Computed values

| Compound | System | Functional | Remark | Isotropic hyperfine interaction with the ²⁹Si nucleus [MHz] | ²⁹Si dipolar hyperfine coupling T (A∥ = a_iso + 2T) [MHz] |
|---|---|---|---|---|---|
| Si | Sc_{i} center, charge +1, spin 1, about C3v symmetry, nucleus: Si with 4 Si at 2.35 to 2.36 Å, 5.97 Å from the atom with the most spin, mean of 3 alike | PBEsol on HSE06 geometries | the ground state is unsure; the isotropic part lacks core polarization | -10.5 | -0.18 |